DFT results

monoclinic Zr2Nb2C3 (space group C2/m)
functional: r2SCAN
magnetic moment per atom: 0.00 μB per atom

tetragonal LiFe4Ni15 (space group P4/mmm)
functional: r2SCAN
magnetic moment per atom: 1.12 μB per atom

orthorhombic Ti3GeO8 (space group C222)
functional: r2SCANh
magnetic moment per atom: 0.00 μB per atom

gunningite (ZnSO4·H2O)
functional: r2SCAN+rVV10
magnetic moment per atom: 0.00 μB per atom